Computed values

Task: estimate the DFT-r2SCAN result for Ba3GeO5(100) surface in I4/mcm (terminated by Ba over 2 O).
Answer: outward displacement of the outermost Ba atoms relative to the slab centre -0.35 angstrom

Q: What does DFT-r2SCAN give for Zr2Ga(110) surface in I4/mcm (terminated by Zr over 2 Ga and, on the other side, terminated by 2 Zr over Zr)?
A: The average surface formation energy is 2.00 J/m^2 and the directionally averaged mean tensile surface stress f is 1.5 N/m.

Q: What does r²SCAN with HSE06 band edges give for Al on Zn's site in HgZnS2 in Cm (site 2a at 0.49 0 0.48, in the growth that favours it most)?
A: The defect formation energy at mid-gap is -0.29 eV.

Q: What does r²SCAN with HSE06 band edges give for V_O in Y2ZnO4 in C2/m (Wyckoff site 4i, x = 0.08, y = 0, z = 0.65) (remark: further charges may be stable)?
A: The 0–0 transition energy for hole capture starting from charge state +1 is 3.59 eV, the relaxation energy for hole capture in charge state +1 is 1.21 eV, the mean phonon energy ħω for hole capture at q = +1 is 45 meV, the lower bound to the Huang-Rhys S factor for hole capture at a centre in charge state +1 is 27.0, the classical barrier height Eb for nonradiative h⁺ capture at q = +1 is 1.17 eV and the emission maximum assuming radiative hole capture by a center of charge +1 is 2.38 eV.

Q: What does DFT-r2SCAN give for Y2BiO2(101) surface in I4/mmm (terminated by half a plane of Bi over O)?
A: The work function is 3.9 eV.

Task: estimate the DFT-HSE06 result for Re_Mo-O_S in 2H-MoS2 (remark: at or just beyond a band edge in HSE06).
Answer: (0/-) defect level above the top of the valence band 1.47 eV and (0/-) defect level below the bottom of the conduction band -0.04 eV

Task: estimate the DFT-HSE06 result for In_Hf-C_O in monoclinic HfO2 in P21/c.
Answer: (0/3-) defect level above the top of the valence band 3.27 eV and (0/3-) defect level below the bottom of the conduction band 2.41 eV

Q: What does DFT-r2SCAN give for K2MoO4(001) surface in C2/m (terminated by 2 O over KMo)?
A: The tensile surface stress τ averaged over in-plane directions is 0.1 N/m.

Q: What does DFT-HSE06 give for ordered Ge0.125Si0.875O2(01-11) surface in P3121 (terminated by 4 O over Ge2Si10O16, from the bulk band edges)?
A: The electron affinity (EA) is 3.0 eV.

Q: What does r²SCAN+rVV10 with HSE06 band edges give for F_O in V2O5 in Cmcm (frac. coords [0, 0.04, 0.12], Wyckoff symbol 8f)?
A: The unpaired electron number in the q = +1 state is 0.00 and the unpaired electron number in the q = 0 state is 1.

Task: estimate the DD-RSH-CAM result for Li on Sr's site in rock-salt SrSe in Fm-3m (remark: further charges may be stable).
Answer: (+/-) defect level above the top of the valence band 0.63 eV and (+/-) defect level below the bottom of the conduction band 3.10 eV

Q: What does r²SCAN with HSE06 band edges give for Ta_i in wolframite-type ScTaO4?
A: The (2+/+) defect level above the top of the valence band is 3.96 eV, the (2+/+) defect level below the bottom of the conduction band is 1.85 eV, the (+/0) defect level above the top of the valence band is 4.48 eV, the (+/0) defect level below the bottom of the conduction band is 1.32 eV, the (0/-) defect level above the top of the valence band is 4.69 eV and the (0/-) defect level below the bottom of the conduction band is 1.11 eV.

Task: estimate the DFT-HSE06 result for the (110) surface of Pb2O(SO4) in C2/m (ending in Pb over O, from the bulk band edges).
Answer: ionization potential (IP) 6.1 eV

Task: estimate the DFT-r2SCAN result for a random alloy of Ru0.25Ge0.75O2 in P42/mnm.
Answer: enthalpy of formation -1.6 eV atom⁻¹

Q: What does DFT-HSE06 give for V_Al-Hf_Al in theta-Al2O3?
A: The Eb (neutral defects, positive if bound) is 5.11 eV.

Task: estimate the r²SCAN with HSE06 band edges result for F_O in ordered Zr0.75Ti0.25O2 in I-42m (Wyckoff site 8i, x = 0.21, y = 0.21, z = 0.16) (remark: further charges may be stable).
Answer: (+/0) defect level below the bottom of the conduction band 0.98 eV